binary-encounter-Bethe (BEB) theory on Hartree-Fock orbitals with an ωB97M-V threshold gives gaseous i-C3F7OCH3 (name: heptafluoroisopropyl methyl ether) (remark: not checked against measurements) a Maxwell-averaged electron ionisation rate coefficient ⟨σv⟩ at Te = 2 eV of 3.7e-17 m³/s, a Maxwell-averaged electron ionisation rate coefficient ⟨σv⟩ at Te = 3 eV of 5e-16 m³/s, a Maxwell-averaged electron ionisation rate coefficient ⟨σv⟩ at Te = 5 eV of 5.7e-15 m³/s and a Maxwell-averaged electron ionisation rate coefficient ⟨σv⟩ at Te = 10 eV of 4.9e-14 m³/s.

optB88-vdW//rev-vdW-DF2 gives the splitting of CH₂OH* into CH₂* and OH* on the RuAl(100) surface with aluminum as the outermost layer (remark: the same calculation in rev-vdW-DF2 missed its lab check) a transition-state energy relative to the adsorbed reactant of 0.51 eV.

HSE06 predicts that Ce incorporated on the Li sublattice in ferroelectric LiNbO₃ [R3c, #161] (remark: this charge state isn't settled) has a dNN(Ce–O) at q = +1 of 2.24 Å, a cerium displacement from the lattice site in the +1 charge state of 0.60 Å, a dNN(Ce–O) at q = -1 of 2.21 Å, a cerium displacement from the lattice site in the -1 charge state of 0.53 Å, a dNN(Ce–O) at q = -2 of 2.22 Å and a cerium displacement from the lattice site in the -2 charge state of 0.54 Å.

HSE06 on r2SCAN geometries gives a Zn atom (bonded to 4 O; 3.61 Å from the defect) at interstitial H (charge -1; as H on metal; nearest metals Zn at 1.6 Å, Zn at 1.8 Å, Zn at 1.9 Å, Zn at 3.3 Å and Zn at 3.4 Å) in amorphous Ga-Zn-O with Ga:Zn = 1:5 (remark: such values missed their lab check; a learned potential made the glass; usually not the lowest form at this charge) an electric quadrupole interaction constant C_Q(⁶⁷Zn) of 16.5 MHz.

PBEsol ΔSCF on r2SCAN geometries gives a Zr atom (bonded to 6 O at 2.04 to 2.34 Å and 1 F at 2.24 Å; bonded to the added F; 2.9 Å into the orthorhombic Hf0.5Zr0.5O2 from the electrode's outer plane that the polarization points away from) at F on O's site (1.3 Å outside the electrode's outer plane that the polarization points away from) in a stack of orthorhombic Hf0.5Zr0.5O2 between TiN(111) electrodes with 5.6 more O per nm² (remark: atoms' shifts narrowly missed their lab check; one small model of the interface; the oxide has a head-to-head domain wall; without the defect, a final state screened by an electron from the metal, up to 1 eV under the poorly screened one; a final state screened by an electron from the metal, up to 1 eV under the poorly screened one) a Zr 3d core-level shift relative to the same atom in the defect-free structure of 0.07 eV, a Zr 3d core-level shift in the initial-state approximation, with respect to the same atom in the absence of the defect of 0.20 eV and a final-state (screening) contribution to the Zr 3d binding energy shift relative to the same atom in the defect-free structure of -0.13 eV.

a collision-limit estimate on r2SCAN-D4//PBE0-D3(BJ) predicts that the gas-phase reaction CdH → Cd + H (remark: not checked against measurements) has an upper bound on log10(k∞/s⁻¹) at 200 °C of 3.8, an upper bound on log10(k∞/s⁻¹) at 300 °C of 5.7 and an upper bound on log10(k∞/s⁻¹) at 400 °C of 7.0.

LAK on r2SCAN geometries predicts that a Ga atom (bonded to 5 O; 3.75 Å from the defect) at an O vacancy (charge 0; the missing O was bonded to 1 In and 2 Ga; nearest metals In at 1.6 Å, Ga at 1.7 Å, Ga at 2.1 Å, Ga at 3.5 Å and Ga at 3.7 Å) in a-In–Ga–Zn–O with cation ratio In:Ga:Zn = 1:2:1 (remark: such values missed their lab check; a learned potential made the glass) has a ⁷¹Ga quadrupolar coupling constant C_Q of 15.0 MHz.

RPBE//r2SCAN+rVV10 predicts that the etch step (*Ge)2(*GeCl)SiCl + HCl(g) → (*Ge)(*GeCl)SiCl2 + *GeH (HCl breaking the Si-Ge back bond; Ge in place of three of the site's Si neighbours) on Si(100)-(2×1), with one Cl on each dimer atom (1.18 nm² cell) (remark: not checked against measurements) has an adsorption energy of the pre-reaction complex (negative if exothermic) of 0.05 eV and a product energy relative to the separated reactants of 1.01 eV.

r2SCAN+rVV10 predicts that sphalerite-type Al₀.₇₅Sc₀.₂₅N with Gd occupying 16.7% of the cation sublattice (fully relaxed, single Al₂₈Sc₁₂Gd₈N₄₈ SQS) has a Bader charge of Al (average) of 2.48 e, a Bader charge of Sc (average) of 1.85 e, a Bader charge of Gd (average) of 1.83 e and a Bader charge of N (average) of -2.21 e.

r2SCAN+rVV10 predicts that an inhibitor layer of pinacolborane (bound by HBpin → BC6H12O2* + ½ H2) on bare Ru(0001) surface (A = 1.57 nm², θ = 0.6 molecules nm⁻²) has a surface coverage θ from the molecules' van der Waals radii of 0.25, a largest opening diameter of 8.8 Å and a mean molecular height above the surface, measured to the topmost atom of 5.4 Å.

transition-state theory with Eckart tunneling on PW6B95-D3(BJ)//ωB97X-D3(BJ) gives the vapor-phase conversion of IrCl(CO)₂ into IrH₂Cl(CO)₂ via H₂ oxidative addition (remark: the same calculation in ωB97M-V missed its lab check on rates; overstated, as the saddle lies below the reactants; may be far slower at low pressure) a log10 rate constant (cm3 molecule-1 s-1, 100 °C, high-P limit) of -10.1, a log10 rate constant (cm3 molecule-1 s-1, 200 °C, high-P limit) of -10.4, a log10 rate constant (cm3 molecule-1 s-1, 300 °C, high-P limit) of -10.7 and a log10 rate constant (cm3 molecule-1 s-1, 400 °C, high-P limit) of -10.8.

r2SCAN ΔSCF on r2SCAN+rVV10 geometries gives an O atom (bonded to O, In and Zn of the surface) of adsorbed atomic O on clean amorphous InGaZnO₄ surface (surface coverage 0.86 nm⁻²) (remark: its lab check passed, but had no case like this; one small patch, and a learned potential made the glass; a bond of the surface opens; less sure, as electrons probably drifted into a level that the hole pulls down) an O 1s binding energy (referenced to the vacuum level of the adsorbate-free surface, calibrated to one measured line) of 538.05 eV, an oxygen 1s core-electron binding energy shift (ΔCEBE) from the same level in the substrate of 2.02 eV and a ΔBE_final(O 1s) vs. substrate peak of 0.10 eV.

detailed balance with unit sticking on rev-vdW-DF2 gives HCl on the Si/Ti-terminated (0001) surface of Ti₅Si₃ (remark: this method missed its lab check on binding energies; the program warned about an electronic state) a log10 of the thermal desorption rate constant k_des in s⁻¹ at 200 °C of 9.7, a log10 of the thermal desorption rate constant k_des in s⁻¹ at 300 °C of 10.5 and a log10 of the thermal desorption rate constant k_des in s⁻¹ at 400 °C of 11.0.

HSE06 gives an O vacancy near the interface of amorphous Al2O3 on amorphous InGa3Zn2O8 (5.1 Å into the amorphous Al2O3 from interface 2, total charge 0, reaction: the O vacancy + H2 → 2 H on its cations) (remark: one path at one site in one model; the reactants have a lower arrangement; not checked against measurements) a formation energy of the initial state from the neutral site and gas-phase H₂ of 0.67 eV.

B3LYP-D4/C-PCM predicts that the third transition state for Si–N bond breaking in silicon nitride wet etching by aqueous HF₂⁻ (cluster model SiF₃-NHSiH₃) (3 further explicit waters, etchant at 1 mol/L, associative path; at this point: Si-O forms) has a silicon–nitrogen separation along the bond to the leaving group of 1.896 Å, an imaginary frequency (absolute value) of 72 1/cm, a r(Si–O, forming) of 3.185 Å and an attack angle relative to the bond to the leaving group of 84 degrees.

r2SCAN+rVV10//rev-vdW-DF2 predicts that the reaction Mo(NH3)F2* → Mo(NH3)F* + F* on Mo/N-terminated β-Mo2N(001) (remark: this method puts whole depositions too far uphill) has a reaction energy for separately adsorbed reactants and products of 0.65 eV.

HSE06 gives P on Ga's site in zinc-blende GaAs [F-43m] (charge +1, spin 1/2, about C3v symmetry, nucleus: As with 1 P at 2.42 Å and 3 Ga at 2.50 Å, 3.96 Å from the atom with the most spin) (remark: rough, as it's sensitive to the k-mesh; the isotropic part lacks core polarization; in a test radical the isotropic part was over 25% off the all-electron value) a ⁷⁵As isotropic hfcc of 57.9 MHz and a ⁷⁵As anisotropic hyperfine constant b (A∥ = a + 2b) of 27.6 MHz.

r2SCAN predicts that an O atom (neighbours Zn at 1.91 Å (which has 3 O), Zn at 2.00 Å (4 O), Zn at 2.01 Å (4 O), In at 2.14 Å (5 O); 3.08 Å from the defect) at an O vacancy (charge +2; the missing O was bonded to 2 In and 2 Zn; nearest metals In at 2.2 Å, Zn at 2.5 Å, Zn at 2.5 Å, In at 2.7 Å and In at 3.2 Å) in amorphous In-Zn-O with In:Zn = 1:3 (remark: not checked against measurements; a learned potential made the glass; without the cell's charged background, about 0.2 eV higher per unit of positive charge; with the core hole its sign may differ) has an initial-state ΔBE(O 1s) vs. the O mean in the defect-free film of 0.49 eV and an O 1s binding energy shift in the initial-state approximation, relative to the same atom without the defect of 0.47 eV.

scalar-relativistic Hartree-Fock gives the gallium–silver neutral-atom pair in isolation (lowest state found, referenced to the free atoms) (remark: not checked against measurements) a V(r = 1.3 Å) of 42.14 eV, a V(r = 1.4 Å) of 26.85 eV, a V(r = 1.5 Å) of 17.22 eV, a V(r = 1.6 Å) of 11.09 eV, a V(r = 1.8 Å) of 4.559 eV and a V(r = 2 Å) of 1.710 eV.

r2SCAN+rVV10 gives a slab model of the monoclinic HfO₂ (1̄11) surface (P21/c, free-standing, 6 cation layers) (bare, doped with 1 La for Hf and 1 F for O per 44 Å² cell, dopants in the middle layers) (remark: not checked against measurements) a mean effective coordination number (ECoN) of La of 6.8, an average La bond length of 2.344 Å, a mean La Bader charge of 2.15 e, a mean number of cations bound to F of 3, an average F bond length of 2.230 Å and a mean F Bader charge of -0.78 e.

LDA gives polar orthorhombic (Pca21) ZrO2 with Sc on 6.25% of the cation sites and compensating vacancies on 1.56% of the O sites ((001) film at -2% biaxial strain, one quasi-random Zr30Sc2O63 cell, single domain, axis 1 the long one and 3 along the polarization as counted from fluorite) (remark: not checked against measurements) a piezoelectric coefficient e31 of -0.13 C m⁻², a piezoelectric coefficient e32 of -1.80 C m⁻², a piezoelectric coefficient e15 of 0.06 C m⁻² and a piezoelectric coefficient e24 of 0.96 C m⁻².

r2SCAN-D4/SMD//B3LYP-D4 gives the aqueous oxidation of the Si-Si bond of SiH2-SiH2 in the ring SiH2(SiH2)5 (a cluster model of amorphous silicon) by HO2⁻ (1 M etchant, +3 explicit H2O, multi-step oxidation) (remark: this method missed its lab check) a free energy of the pre-reaction complex with respect to the isolated reactants at 25 °C of 27.1 kJ/mol, a ΔG of TS1 for Si-O bond formation at 25 °C with respect to the separate reactants of 34.0 kJ/mol, a Gibbs free energy of the intermediate (adduct) relative to the separated reactants at 25 °C of 14.0 kJ/mol, a ΔG(25 °C) for separated reactants → TS2 (Si–Si and O–O cleavage with Si–O formation and H transfer) of 20.4 kJ/mol and a Gibbs free energy of the product complex relative to the separated reactants at 25 °C of -474.1 kJ/mol.

rev-vdW-DF2 predicts that the reaction of adsorbed H₂ with adsorbed Cl to give adsorbed HCl and adsorbed H on Mo(110) pre-covered with 8.9 Cl atoms per nm² (supercell area of 1.12 nm²) (remark: not checked against measurements; the layer rearranges into a higher form than its reference, and a lower one may exist) has a reaction energy for separately adsorbed reactants and products of 0.29 eV.

r2SCAN predicts that F at the Σ9 (221)[1-10] symmetric tilt grain boundary in fcc Cu (one solute atom per 0.77 nm²) (remark: only its sign was checked against measurements) has a ΔW_sep per solute atom (Rice-Wang), as-cleaved solute site, negative for embrittlement of -1.45 eV and a Δ(2γ_int), solute left at its as-cleaved site of -0.30 J m⁻².